Simulation summary

W vacancy near the amorphous HfO2/monolayer WS2 interface, 3.1 Å into the monolayer WS2 from interface 2, at a site bonded to 6 S
functional: TASK
remark: one site in one model; a metastable level in HSE06; the carrier is trapped on other atoms nearby; the same calculation in HSE06 missed its lab check
transition level above valence band of monolayer WS2 (0/-1): 0.74 eV